- clean Si(100)-p(2×2) with buckled dimers, etch step CH3F(g) → CH3 (on 1 Si) + F (on 1 Si) (CH3F breaking its C-F bond), 1.18 nm² supercell: HSE06-D3(BJ)//r2SCAN+rVV10 (remark: not checked against measurements) reactant adsorption energy before reaction (negative means binding) -0.41 eV, reaction energy from the separated reactants to the product -3.60 eV